Q: What does r2SCAN+rVV10 give for HgCdS₂ (P4̄m2)?
A: The calculated band gap is 0.6 eV.